{"formula": "Rb4HgAs2", "sg": "R-3m", "xc": "r2SCAN+rVV10", "rubidium 4p occupation number per atom": 6.0, "centre of gravity of the occupied Rb 4p states with respect to the top of the valence band [eV]": -11.96, "mercury 5d occupation number per atom": 9.9, "centre of gravity of the occupied Hg 5d states with respect to the top of the valence band [eV]": -7.06, "arsenic 4s occupation number per atom": 1.8, "centre of gravity of the occupied As 4s states with respect to the top of the valence band [eV]": -9.31}
{"formula": "C22H26N4O4", "sg": "P-1", "xc": "r2SCAN+rVV10", "carbon 2p occupation number per atom": 2.8, "centre of gravity of the occupied C 2p states with respect to the top of the valence band [eV]": -4.65, "hydrogen 1s occupation number per atom": 0.7, "centre of gravity of the occupied H 1s states with respect to the top of the valence band [eV]": -5.43, "oxygen 2p occupation number per atom": 4.7, "centre of gravity of the occupied O 2p states with respect to the top of the valence band [eV]": -3.41}